## trigonal Hf-Li-Ni-Al compound Hf2LiNi3Al2 (P3m1)
optPBE-vdW results
D(E) averaged from about 0.2 eV below to about 0.2 eV above EF: 0.625 states/eV per atom

## BaMg2Si2O7 (C2/c), +1.5% biaxial strain in the (001) plane
DFT-HSE06 results
calculated minimum direct band gap: 6.335 eV
total energy per atom referenced to zero strain: 1.100 meV/atom
mean in-plane normal stress in the tension-positive convention: 0.821 GPa